- amorphous gallium zinc oxide with an atomic Ga:Zn ratio of 5:1, O atom (bonded to 2 Ga and 1 Zn at 1.84 to 1.93 Å), defect-free, quenched sample 1: r2SCAN (remark: such values missed their lab check; a learned potential made the glass) ¹⁷O NMR quadrupolar coupling parameter C_Q 5.25 MHz, EFG asymmetry parameter η 0.23
- metal-insulator-metal stack of monoclinic (010) HfO$_2$ with (001) TiN electrodes and an additional oxygen dose of 3.7 × 10¹⁴ atoms/cm², Ti on Hf's site (3.2 Å into the monoclinic HfO2(010) from the electrode's outer plane; nearest its centre are Ti at 0.0 Å, O at 1.8 Å and O at 1.9 Å) in a stack: PBEsol on r2SCAN geometries (remark: atoms' shifts narrowly missed their lab check; one small model of the interface) defect-induced O 1s BE shift in the initial-state approximation (one atom, 1.8 Å from the defect center) 0.20 eV, initial-state O 1s core-electron binding energy shift (ΔCEBE) induced by the defect on one atom lying 1.9 Å from its centre, the lower in value of 2 classes at that radius 0.19 eV, initial-state O 1s BE shift due to the defect for the atom with the higher of 2 distinct values 1.9 Å from its center 0.33 eV, defect-induced O 1s BE shift in the initial-state approximation (one atom, 2.0 Å from the defect center) 0.09 eV, defect-induced O 1s BE shift in the initial-state approximation (one atom, 2.1 Å from the defect center) -0.03 eV, defect-induced O 1s BE shift in the initial-state approximation (one atom, 2.6 Å from the defect center) -0.28 eV
- alpha-Si$_3$N$_4$ (No. 159), carbon at an interstitial site (C$_{i}$): r2SCAN with HSE06 band edges (remark: a lower state may be missing; a further charge may be stable) minimum stable charge q$_{min}$ -2 e
- Hf site occupied by Si in a stack of amorphous HfO$_2$ between two TaN(001) contacts, 2.4 Å from the electrode's outer plane at interface 1, at a site bonded to 1 N + 6 O, 8.0×10¹³ per cm²: r2SCAN (remark: one site in one model; includes a wider rearrangement of the stack; not checked against measurements) energy of formation with respect to silicon and hexagonal close-packed hafnium, evaluated at the electrode Fermi level 2.97 eV
- breaking of the silicon-silicon bond in SiH$_2$(OH)-SiH(SiH$_3$)$_2$ (a molecular model of silicon) by HF under aqueous conditions, 3 further explicit waters, etchant at 1 mol/L, associative path: ωB97M-V/C-PCM//B3LYP-D4 (remark: this method missed its lab check; the change with temperature is unreliable) per-bond log10 TST rate (rate in s⁻¹) for 1 M etchant at T = 80 °C 0.0
- amorphous 1:2:1 indium-gallium-zinc oxide, O atom (bonded to 1 In, 1 Ga and 1 Zn; 3.45 Å from the defect) at interstitial H (charge -1; as H on metal; nearest metals Zn at 1.8 Å, In at 1.9 Å, Zn at 2.8 Å, Ga at 3.0 Å and Zn at 3.2 Å): r2SCAN (remark: not checked against measurements; a learned potential made the glass; usually not the lowest form at this charge; includes a lasting rearrangement of the glass; without the cell's charged background, about 0.2 eV higher per unit of positive charge; with the core hole its sign may differ) O 1s XPS binding energy shift (initial-state approximation) referenced to the mean of all O sites in the defect-free film -0.18 eV, O 1s BE shift (initial state only, same atom, defective minus pristine) 0.12 eV
- Si(100)-(2×1)-H phase with all dimers doubly occupied as H–Si–Si–H, band of the antisymmetric Si-Cl stretch of Cl bonded to Si (2 modes per cell) at the reacting site after the step Si-H* + SiCl4 → Si-SiCl3* + HCl, 1.2 nm² cell: r2SCAN+rVV10 (remark: not checked against measurements; this method's intensities are noisy on Si and Ge, and weak ones by twofold or more; the product may have lower forms) infrared band strength per cell for out-of-plane polarisation 10 km/mol
- single interstitial La atom in a-Ta$_2$O$_5$, Fermi level at mid-gap: r2SCAN+rVV10 on r2SCAN geometries (remark: not checked against measurements; a learned potential made the glass) most stable charge state 3 e
- hydroxylated (-111) face of monoclinic-phase HfO$_2$ bearing 2.3 terminal and 2.3 bridging OH groups per square nanometer, O atom (bonded to H and C; donating an H bond to O) of intact adsorbed HCOOH, coverage 0.76 per nm²: HSE06 ΔSCF on r2SCAN+rVV10 geometries (remark: its lab check passed, but had no case like this; at best metastable, as a reacted form is lower) binding energy E$_b$ of the oxygen 1s level with respect to the vacuum level of the surface without adsorbates (calibrated to one measured line) 539.04 eV, O 1s core-level shift with respect to the substrate line 3.85 eV
- bare TiN(100), reaction [CH3S]* + Ru(tmm)(CO)3 → [CH3S]Ru(tmm)(CO)2* + CO (Ru(tmm)(CO)3 = tricarbonyl(trimethylenemethane)ruthenium) at a full inhibitor layer of methanethiol (bound by MeSH → CH3S* + ½ H2; 6.2 per nm²), 1.78 nm² cell, gas at 10 Pa: transition-state theory on optB88-vdW//r2SCAN+rVV10 (remark: not checked against measurements; an unconfirmed saddle; with estimated vibrations) k$_B$ T² d ln k/dT for the reaction from the adsorbed state at 250 °C 1.76 eV, log10[k(250 °C)/s⁻¹] for the adsorbed precursor state reacting -5.7, log10 of the reactive uptake coefficient at 250 °C -18.9
- the reaction MoOCl4* → MoCl4* + O* on Mo/N-terminated β-Mo2N(001): rev-vdW-DF2 (remark: this method missed its lab check; it probably has a faster way to split) E$_{TS}$ − E$_{IS}$, with the adsorbed reactant as initial state 1.47 eV, apparent activation barrier, referenced to the gas-phase reactant -4.83 eV
- amorphous Ga2O3, Ga atom (bonded to 5 O; to 4 O without the defect; 2.56 Å from the defect) at interstitial H (charge -1; as a hydroxyl; nearest metals Ga at 2.6 Å, Ga at 2.6 Å, Ga at 2.8 Å, Ga at 2.8 Å and Ga at 2.9 Å): HSE06 on r2SCAN geometries (remark: such values missed their lab check; a learned potential made the glass; metals trap two of the electrons, and in HSE06 such forms are almost never as stable as charge +1) ⁷¹Ga quadrupole coupling constant (C_Q) 15.7 MHz
- clean tungsten (110) surface, reaction HfCp(NMe2)3 → Hf(C5H5)(NMe2)2* + NMe2* (HfCp(NMe2)3 = (cyclopentadienyl)tris(dimethylamido)hafnium) at a full inhibitor layer of HCOOH (bound by HCOOH → CHO2* + ½ H2; 7.4 per nm²), less one molecule per cell,, 1.48 nm² cell, gas at 10 Pa: transition-state theory on r2SCAN+rVV10 (remark: not checked against measurements; from a constrained structure, not a true saddle; the final products' energy is unknown; the inhibitors move aside, over an unknown barrier; with estimated vibrations) base-10 logarithm of the per-site net rate in s⁻¹ at 150 °C, assuming no competing reactions -38.8, base-10 logarithm of the per-site net rate in s⁻¹ at 250 °C, assuming no competing reactions -32.7, base-10 logarithm of the per-site net rate in s⁻¹ at 350 °C, assuming no competing reactions -28.6
- single ruthenium adatom on Cu(111) whose surface layer is a quarter Pt: r2SCAN+rVV10 (remark: this method missed its lab check on metal adatoms; the added element's arrangement is assumed) energy change on adsorbing an isolated atom on the surface (negative if bound) -3.447 eV
- antipolar orthorhombic Pbca ZrO$_2$ with a scandium cation fraction of 6.25% and a compensating oxygen-vacancy concentration of 1.56% of O sites, clamped to the polar phase's (001) plane at -3% biaxial strain, in its own lowest orientation, one quasi-random Zr30Sc2O63 cell: PBEsol (remark: not checked against measurements) energy relative to the polar orthorhombic Pca2_1 film -77.2 meV per formula unit
- α-quartz SiO$_2$, copper replacing silicon (Cu$_{Si}$), charge -2, spin 1/2, about C2 symmetry, nucleus: Si with 4 O at 1.55 to 1.65 Å, 3.12 Å from the atom with the most spin, mean of 2 alike: r2SCAN on HSE06 geometries ∫(ρ↑ − ρ↓) dV over the atom's Voronoi cell 0.003 electrons
- amorphous 2:1:1 indium-gallium-zinc oxide, Zn atom (bonded to 4 O; 3.54 Å from the defect) at interstitial H (charge -1; as a hydroxyl; nearest metals Ga at 2.3 Å, Zn at 2.5 Å, In at 2.7 Å, In at 2.8 Å and Zn at 2.8 Å): HSE06 on r2SCAN geometries (remark: such values missed their lab check; a learned potential made the glass; it may ionize in a larger cell; metals trap two of the electrons, and in HSE06 such forms are almost never as stable as charge +1; includes a lasting rearrangement of the glass; the sign means little, as η is near 1) ⁶⁷Zn quadrupole coupling constant (C_Q) 16.6 MHz
- LuSi (No. 63), stoichiometric crystal: r2SCAN + transition-state theory with r2SCAN vibrations (remark: this method missed its lab check on diffusion in compounds; a lower path may exist) local Arrhenius slope −k$_B$ ∂ln D/∂(1/T) at 300 °C for net-transport, non-tracer D of whole formula units along a 4.88 eV, common logarithm of the a-axis net-transport diffusivity (not the tracer value) of whole formula units in cm²/s at 100 °C -65.3, common logarithm of the a-axis net-transport diffusivity (not the tracer value) of whole formula units in cm²/s at 300 °C -42.3, common logarithm of the a-axis net-transport diffusivity (not the tracer value) of whole formula units in cm²/s at 400 °C -35.9, D$_0$,a(formula unit), net transport, not tracer 4 cm²/s, V$_a$ of D$_f$.u. parallel to the a-axis (net-transport diffusivity of whole formula units, not tracer) 0.32 atomic volumes
- non-crystalline InGaZnO$_4$, In atom (bonded to 6 O; 2.85 Å from the defect) at interstitial H (charge -1; as a hydroxyl; nearest metals Ga at 2.6 Å, Zn at 2.6 Å, Zn at 2.8 Å, In at 2.9 Å and In at 3.1 Å): LAK on r2SCAN geometries (remark: such values missed their lab check, which had only other elements; a learned potential made the glass; metals trap two of the electrons, and in HSE06 such forms are almost never as stable as charge +1) C_Q(¹¹⁵In) 161 MHz
- clean molybdenum (110) surface, reaction [CH3S]* + Mo(CO)6 → [CH3S]Mo(CO)5* + CO at a full inhibitor layer of methanethiol (bound by MeSH → CH3S* + ½ H2; 7.8 per nm²), less one molecule per cell,, 1.54 nm² cell: rev-vdW-DF2//r2SCAN+rVV10 (remark: not checked against measurements; the top may be a constrained point on the way into the layer) TS energy relative to separated reactants 0.80 eV
- reaction of SiH$_2$(NH$_2$)(NHSiH$_3$) with H$_2$O in water to give SiH$_2$(OH)(NH$_2$) and SiH$_3$(NH$_2$), undissociated molecules at 1 mol/L in pure water, no explicit solvent: ωB97M-V/C-PCM//B3LYP-D4 (remark: checked against only a few measurements) ΔG$_{rxn}$ at 25 °C -43.4 kJ mol⁻¹
- second transition state in the aqueous cleavage of the Si-Cl bond of SiH3-Cl by water, 3 further explicit waters, in pure water, associative path; at this point: Si-Cl breaks and H transfer: B3LYP-D4/C-PCM r(Si–Cl_leaving) 2.630 angstrom, absolute value of the imaginary frequency 527 cm⁻¹
- antipolar orthorhombic (Pbca) HfO$_2$ doped with 6.25 cat.% Sn, stress-free, one quasi-random Hf30Sn2O64 cell: LDA (remark: not checked against measurements) energy relative to the polar orthorhombic Pca2_1 phase -17.8 meV per formula unit
- Si occupying Mo sites at the coincidence-lattice interface of tetragonal MoSi$_2$(110) against N-terminated TiN(111), one antisite atom per 0.71 nm², matched at 4:9 surface cells, rotated by 0.1°, TiN strained by 0.9% and 0.6%: PBEsol (remark: the same calculation in r2SCAN missed its lab check; an idealized interface, with no sites tried inside the TiN; the fracture surfaces are metastable) work-of-separation change per antisite atom, Rice–Wang, MoSi$_2$ fracture surface (embrittling if negative) -2.39 eV
- Ru(0001)-(2×2) with 0.25 ML of O in hcp sites, C atom (bonded to H, O and 2 C) of intact adsorbed iPrOH, coverage 0.99 per nm²: PBEsol ΔSCF on r2SCAN+rVV10 geometries (remark: not checked against measurements) core-level C 1s binding-energy shift (relative to C bonded to H, O and 2 C in gaseous iPrOH, after adding the adsorbate-free surface's work function) -0.62 eV
- α-Al$_2$O$_3$ (No. 167), lithium replacing aluminum (Li$_{Al}$), in its lowest form at each charge: HSEsol (remark: not checked against measurements) acceptor ionization energy (-/0) 1.30 eV, d(E$_T$ − E$_V$)/dp, 0/-1 level 1 meV/GPa, pressure coefficient of the (0/-1) transition level relative to the conduction band, as depth below the CBM 49 meV/GPa
- the reaction Ir(acac)(CO)2* → Ir(acac)(CO)* + CO* on Al/Ir-terminated IrAl(110), acac: acetylacetonate: rev-vdW-DF2 (remark: this method puts whole depositions too far uphill) reaction energy at infinite separation of the adsorbed species -0.54 eV
- Ni2Si (Pnma), r2SCAN structure, axes b < a < c: HSE06 ballistic-limit conductance per cross-sectional area, current crossing the (001) plane 0.574 ×10¹⁵ S/m², ballistic-limit conductance per cross-sectional area, current crossing the (100) plane 0.652 ×10¹⁵ S/m², ballistic-limit conductance per cross-sectional area, current crossing the (010) plane 0.600 ×10¹⁵ S/m², ballistic-limit conductance per cross-sectional area, current crossing the (110) plane 0.644 ×10¹⁵ S/m², ballistic-limit conductance per cross-sectional area, current crossing the (101) plane 0.657 ×10¹⁵ S/m², ballistic-limit conductance per cross-sectional area, current crossing the (011) plane 0.596 ×10¹⁵ S/m²
- 4H-SiC (No. 186), carbon divacancy (V$_{C}$–V$_{C}$), on the hexagonal site of C and the quasi-cubic site of C, net spin 1 μB at charge +3 and 0 μB at charge +2: HISS (remark: the pair isn't bound at some charges; this method missed its lab check) triple donor level (2+/3+) above E$_v$ 0.73 eV, triple donor level (2+/3+) below E$_c$ 2.95 eV
- the aqueous cleavage of the Si-N bond of Si(OH)3-NHSiH3 (a cluster model of silicon nitride) by NH2OH (by its O), 3 further explicit waters, etchant at 1 mol/L, associative path: LC-ωPBE-D3(BJ)/SMD//B3LYP-D4 (remark: this method missed its lab check; ωB97M-V's Si-N barriers are far below those from measured etch rates) Gibbs energy of activation at 25 °C taken as the largest increase from the reactants or any preceding minimum 79.0 kJ mol⁻¹, per-bond log10 TST rate (rate in s⁻¹) for 1 M etchant at T = 25 °C -1.0
- gas-phase reaction Zr(OtBu)4 + HF → ZrF(OtBu)3 + tBuOH: PBE0-D3(BJ) (remark: not checked against measurements) ΔrH(298 K) -42.8 kJ mol⁻¹, reaction entropy change at 298 K, 1 bar 9 J/(mol K)
- non-crystalline In$_2$O$_3$, O atom (neighbours In at 2.05 Å (which has 4 O), In at 2.14 Å (4 O), In at 2.24 Å (6 O), In at 2.51 Å (6 O); 1.92 Å from the defect) at an O vacancy holding one H (charge -1; as H on metal; the missing O was bonded to 3 In; nearest metals In at 1.8 Å, In at 1.9 Å, In at 2.2 Å, In at 3.5 Å and In at 3.5 Å): LAK ΔSCF on r2SCAN geometries (remark: not checked against measurements; a learned potential made the glass; it may ionize in a larger cell; metals trap two of the electrons, and in HSE06 such forms are almost never as stable as charge +1; without the cell's charged background, about 0.2 eV higher per unit of positive charge) ΔBE(O 1s) relative to the O mean in the defect-free film -0.37 eV